TbHg(100) (Pm-3m)/SrCaGe(100) (Pnma) interface by r2SCAN+rVV10 with HSE06 band edges (remark: this method failed a lab check: a barrier's change between two metals on one substrate; 4f levels left out) => n-type barrier height 0.614 eV, p-type barrier height 0.243 eV
P63/mmc MoTe2(0001) on F-43m BP(110) by r2SCAN+rVV10 => work of interfacial separation 0.336 J/m2, minimum distance across the interface d_min 3.59 Å, interface dipole potential step ΔV -0.291 eV